Relaxed structures from a DFT study of CH4 adsorbed on Al/Cu-terminated θ-CuAl2(101)

They can include metastable forms and reference structures, such as a clean host or a free molecule. Learned potentials proposed many of the starting structures, and made any amorphous part.

A slab (Al48CCu24H4), relaxed in rev-vdW-DF2 with the first 30 atoms held:
77
Lattice="12.0884 0 0 -3.0221 11.6434 0 0 0 25" pbc="T T F"
Al 3.979 2.763 6
Al 10.023 2.763 6
Al 0.957 6.644 6
Al 7.001 6.644 6
Al -2.065 10.525 6
Al 3.979 10.525 6
Cu 0 1.254 6.348
Cu 6.044 1.254 6.348
Cu 3.022 5.135 6.348
Cu 9.066 5.135 6.348
Cu 0 9.016 6.348
Cu 6.044 9.016 6.348
Al 0.957 3.626 6.696
Al 7.001 3.626 6.696
Al 3.979 7.507 6.696
Al 10.023 7.507 6.696
Al 0.957 11.388 6.696
Al 7.001 11.388 6.696
Al 2.065 1.235 7.896
Al 8.11 1.235 7.896
Al -0.957 5.116 7.896
Al 5.088 5.116 7.896
Al 2.065 8.997 7.896
Al 8.11 8.997 7.896
Cu 3.022 3.607 8.244
Cu 9.066 3.607 8.244
Cu 0 7.488 8.244
Cu 6.044 7.488 8.244
Cu 3.022 11.369 8.244
Cu 9.066 11.369 8.244
Al 5.071 2.083 8.591
Al 11.116 2.083 8.591
Al 2.048 5.964 8.59
Al 8.093 5.964 8.591
Al -0.971 9.846 8.591
Al 5.071 9.845 8.591
Al 0.968 3.566 9.757
Al 7.011 3.565 9.757
Al 3.988 7.447 9.755
Al 10.035 7.446 9.756
Al 0.968 11.328 9.758
Al 7.011 11.329 9.755
Cu 3.01 2.042 10.148
Cu 9.054 2.043 10.149
Cu -0.013 5.924 10.149
Cu 6.031 5.924 10.149
Cu 3.01 9.805 10.148
Cu 9.055 9.805 10.146
Al 0.967 0.493 10.506
Al 7.01 0.493 10.506
Al 3.987 4.374 10.504
Al 10.034 4.373 10.505
Al 0.967 8.256 10.506
Al 7.01 8.257 10.508
Al 5.046 1.995 11.65
Al 2.023 5.876 11.65
Al 8.07 5.875 11.645
Al 11.09 1.994 11.651
Al -0.997 9.758 11.65
Al 5.047 9.758 11.651
Cu 3.046 0.425 12.033
Cu 9.088 0.426 12.033
Cu 0.023 4.305 12.033
Cu 6.066 4.306 12.032
Cu 3.046 8.188 12.033
Cu 9.091 8.188 12.029
Al 1.666 2.519 12.345
Al 7.71 2.521 12.345
Al -1.357 6.399 12.345
Al 4.68 6.395 12.341
Al 1.667 10.282 12.345
Al 7.717 10.292 12.339
H 7.396 7.621 14.746
H 5.786 8.216 15.259
C 6.651 7.606 15.551
H 6.327 6.574 15.731
H 7.096 8.016 16.466

A slab (Al48CCu24H4), relaxed in rev-vdW-DF2 with the first 30 atoms held:
77
Lattice="12.0884 0 0 -3.0221 11.6434 0 0 0 25" pbc="T T F"
Al 3.979 2.763 6
Al 10.023 2.763 6
Al 0.957 6.644 6
Al 7.001 6.644 6
Al -2.065 10.525 6
Al 3.979 10.525 6
Cu 0 1.254 6.348
Cu 6.044 1.254 6.348
Cu 3.022 5.135 6.348
Cu 9.066 5.135 6.348
Cu 0 9.016 6.348
Cu 6.044 9.016 6.348
Al 0.957 3.626 6.696
Al 7.001 3.626 6.696
Al 3.979 7.507 6.696
Al 10.023 7.507 6.696
Al 0.957 11.388 6.696
Al 7.001 11.388 6.696
Al 2.065 1.235 7.896
Al 8.11 1.235 7.896
Al -0.957 5.116 7.896
Al 5.088 5.116 7.896
Al 2.065 8.997 7.896
Al 8.11 8.997 7.896
Cu 3.022 3.607 8.244
Cu 9.066 3.607 8.244
Cu 0 7.488 8.244
Cu 6.044 7.488 8.244
Cu 3.022 11.369 8.244
Cu 9.066 11.369 8.244
Al 5.073 2.083 8.591
Al 11.116 2.083 8.591
Al 2.049 5.965 8.591
Al 8.093 5.964 8.591
Al -0.973 9.845 8.591
Al 5.07 9.845 8.59
Al 0.967 3.567 9.755
Al 7.012 3.566 9.758
Al 3.99 7.447 9.757
Al 10.033 7.446 9.756
Al 0.969 11.327 9.755
Al 7.01 11.328 9.756
Cu 3.01 2.043 10.146
Cu 9.054 2.043 10.148
Cu -0.012 5.924 10.148
Cu 6.032 5.923 10.148
Cu 3.01 9.805 10.149
Cu 9.053 9.806 10.149
Al 0.966 0.494 10.508
Al 7.011 0.494 10.506
Al 3.988 4.375 10.506
Al 10.032 4.375 10.507
Al 0.969 8.254 10.505
Al 7.009 8.255 10.504
Al 8.068 5.877 11.65
Al -0.995 9.757 11.644
Al 5.045 9.757 11.649
Al 5.047 1.996 11.65
Al 11.092 1.996 11.651
Al 2.024 5.875 11.651
Cu 3.048 0.426 12.028
Cu 9.09 0.426 12.033
Cu 0.022 4.307 12.033
Cu 6.068 4.306 12.033
Cu 3.045 8.186 12.033
Cu 9.089 8.188 12.031
Al 1.673 2.529 12.339
Al 7.711 2.52 12.345
Al -1.356 6.403 12.345
Al 4.689 6.401 12.345
Al 1.665 10.28 12.345
Al 7.703 10.277 12.342
H 0.464 0.221 14.987
H -1.879 10.213 15.13
H -0.837 11.639 15.426
C -1.85 11.232 15.538
H -2.127 11.211 16.598

A slab (Al48CCu24H4), relaxed in rev-vdW-DF2 with the first 30 atoms held:
77
Lattice="12.0884 0 0 -3.0221 11.6434 0 0 0 25" pbc="T T F"
Al 3.979 2.763 6
Al 10.023 2.763 6
Al 0.957 6.644 6
Al 7.001 6.644 6
Al -2.065 10.525 6
Al 3.979 10.525 6
Cu 0 1.254 6.348
Cu 6.044 1.254 6.348
Cu 3.022 5.135 6.348
Cu 9.066 5.135 6.348
Cu 0 9.016 6.348
Cu 6.044 9.016 6.348
Al 0.957 3.626 6.696
Al 7.001 3.626 6.696
Al 3.979 7.507 6.696
Al 10.023 7.507 6.696
Al 0.957 11.388 6.696
Al 7.001 11.388 6.696
Al 2.065 1.235 7.896
Al 8.11 1.235 7.896
Al -0.957 5.116 7.896
Al 5.088 5.116 7.896
Al 2.065 8.997 7.896
Al 8.11 8.997 7.896
Cu 3.022 3.607 8.244
Cu 9.066 3.607 8.244
Cu 0 7.488 8.244
Cu 6.044 7.488 8.244
Cu 3.022 11.369 8.244
Cu 9.066 11.369 8.244
Al 5.071 2.082 8.591
Al 11.117 2.083 8.591
Al 2.049 5.964 8.591
Al 8.093 5.965 8.591
Al -0.974 9.845 8.59
Al 5.071 9.845 8.591
Al 0.968 3.566 9.758
Al 7.011 3.567 9.754
Al 3.989 7.446 9.757
Al 10.034 7.447 9.757
Al 0.966 11.328 9.755
Al 7.012 11.328 9.756
Cu 3.01 2.043 10.148
Cu 9.055 2.043 10.146
Cu -0.013 5.923 10.148
Cu 6.032 5.924 10.149
Cu 3.009 9.805 10.149
Cu 9.054 9.805 10.149
Al 0.966 0.493 10.506
Al 7.01 0.494 10.508
Al 3.988 4.375 10.506
Al 10.033 4.375 10.505
Al 0.965 8.255 10.504
Al 7.012 8.254 10.505
Al 5.047 1.997 11.649
Al -0.999 9.757 11.649
Al 5.048 9.756 11.645
Al 11.091 1.996 11.65
Al 2.024 5.876 11.65
Al 8.068 5.875 11.651
Cu 3.046 0.425 12.032
Cu 9.091 0.426 12.03
Cu 0.023 4.306 12.033
Cu 6.066 4.307 12.033
Cu 3.044 8.187 12.032
Cu 9.089 8.186 12.033
Al 1.667 2.52 12.345
Al 7.718 2.53 12.339
Al -1.356 6.4 12.345
Al 4.688 6.402 12.345
Al 1.657 10.274 12.342
Al 7.709 10.28 12.345
H 4.25 11.458 14.72
H 5.746 0.643 15.161
C 6.557 0.003 15.532
H 3.117 10.694 15.881
H 7.071 0.506 16.359

A slab (Al48CCu24H4), relaxed in rev-vdW-DF2 with the first 30 atoms held:
77
Lattice="12.0884 0 0 -3.0221 11.6434 0 0 0 25" pbc="T T F"
Al 3.979 2.763 6
Al 10.023 2.763 6
Al 0.957 6.644 6
Al 7.001 6.644 6
Al -2.065 10.525 6
Al 3.979 10.525 6
Cu 0 1.254 6.348
Cu 6.044 1.254 6.348
Cu 3.022 5.135 6.348
Cu 9.066 5.135 6.348
Cu 0 9.016 6.348
Cu 6.044 9.016 6.348
Al 0.957 3.626 6.696
Al 7.001 3.626 6.696
Al 3.979 7.507 6.696
Al 10.023 7.507 6.696
Al 0.957 11.388 6.696
Al 7.001 11.388 6.696
Al 2.065 1.235 7.896
Al 8.11 1.235 7.896
Al -0.957 5.116 7.896
Al 5.088 5.116 7.896
Al 2.065 8.997 7.896
Al 8.11 8.997 7.896
Cu 3.022 3.607 8.244
Cu 9.066 3.607 8.244
Cu 0 7.488 8.244
Cu 6.044 7.488 8.244
Cu 3.022 11.369 8.244
Cu 9.066 11.369 8.244
Al 5.071 2.083 8.591
Al 11.116 2.083 8.591
Al 2.048 5.964 8.59
Al 8.093 5.964 8.591
Al -0.972 9.845 8.591
Al 5.071 9.845 8.591
Al 0.968 3.566 9.757
Al 7.011 3.565 9.757
Al 3.988 7.447 9.755
Al 10.035 7.446 9.756
Al 0.968 11.328 9.758
Al 7.011 11.33 9.754
Cu 3.009 2.042 10.148
Cu 9.054 2.043 10.149
Cu -0.012 5.924 10.149
Cu 6.031 5.924 10.149
Cu 3.01 9.805 10.148
Cu 9.055 9.804 10.146
Al 0.966 0.493 10.506
Al 7.01 0.494 10.506
Al 3.987 4.374 10.504
Al 10.034 4.373 10.505
Al 0.967 8.256 10.506
Al 7.01 8.256 10.508
Al 2.023 5.876 11.65
Al 8.07 5.875 11.645
Al 5.047 9.759 11.649
Al 5.046 1.995 11.65
Al 11.09 1.994 11.651
Al -0.998 9.758 11.65
Cu 3.045 0.425 12.033
Cu 9.088 0.426 12.033
Cu 0.022 4.305 12.032
Cu 6.066 4.306 12.032
Cu 3.046 8.188 12.032
Cu 9.091 8.188 12.03
Al 1.666 2.519 12.345
Al 7.71 2.521 12.345
Al -1.358 6.399 12.346
Al 4.68 6.394 12.342
Al 1.667 10.282 12.345
Al 7.719 10.293 12.338
H 7.278 7.627 14.747
H 5.744 8.449 15.174
C 6.538 7.788 15.543
H 6.105 6.825 15.841
H 7.03 8.252 16.406

A slab (Al48CCu24H4), relaxed in rev-vdW-DF2 with the first 30 atoms held:
77
Lattice="12.0884 0 0 -3.0221 11.6434 0 0 0 25" pbc="T T F"
Al 3.979 2.763 6
Al 10.023 2.763 6
Al 0.957 6.644 6
Al 7.001 6.644 6
Al -2.065 10.525 6
Al 3.979 10.525 6
Cu 0 1.254 6.348
Cu 6.044 1.254 6.348
Cu 3.022 5.135 6.348
Cu 9.066 5.135 6.348
Cu 0 9.016 6.348
Cu 6.044 9.016 6.348
Al 0.957 3.626 6.696
Al 7.001 3.626 6.696
Al 3.979 7.507 6.696
Al 10.023 7.507 6.696
Al 0.957 11.388 6.696
Al 7.001 11.388 6.696
Al 2.065 1.235 7.896
Al 8.11 1.235 7.896
Al -0.957 5.116 7.896
Al 5.088 5.116 7.896
Al 2.065 8.997 7.896
Al 8.11 8.997 7.896
Cu 3.022 3.607 8.244
Cu 9.066 3.607 8.244
Cu 0 7.488 8.244
Cu 6.044 7.488 8.244
Cu 3.022 11.369 8.244
Cu 9.066 11.369 8.244
Al 5.071 2.083 8.591
Al 11.114 2.082 8.59
Al 2.049 5.964 8.591
Al 8.095 5.965 8.591
Al -0.973 9.845 8.591
Al 5.071 9.846 8.591
Al 0.966 3.566 9.755
Al 7.012 3.565 9.755
Al 3.989 7.448 9.755
Al 10.034 7.447 9.758
Al 0.967 11.328 9.757
Al 7.012 11.328 9.757
Cu 3.009 2.043 10.149
Cu 9.053 2.043 10.149
Cu -0.012 5.924 10.148
Cu 6.032 5.924 10.146
Cu 3.009 9.805 10.149
Cu 9.053 9.805 10.148
Al 0.965 0.492 10.504
Al 7.011 0.493 10.505
Al 3.988 4.375 10.508
Al 10.033 4.375 10.506
Al 0.966 8.256 10.506
Al 7.011 8.256 10.505
Al 5.048 1.994 11.646
Al 11.089 1.995 11.649
Al -0.998 9.758 11.65
Al 2.025 5.877 11.651
Al 8.069 5.877 11.65
Al 5.046 9.756 11.651
Cu 3.044 0.425 12.031
Cu 9.089 0.424 12.033
Cu 0.023 4.307 12.033
Cu 6.069 4.308 12.029
Cu 3.043 8.188 12.033
Cu 9.09 8.188 12.033
Al 1.658 2.514 12.34
Al 7.709 2.518 12.345
Al -1.355 6.401 12.345
Al 4.694 6.41 12.339
Al 1.666 10.284 12.345
Al 7.71 10.282 12.345
H 4.842 3.808 15.045
H 3.09 4.163 15.144
H 3.681 2.49 15.397
C 3.905 3.553 15.556
H 4.003 3.752 16.629
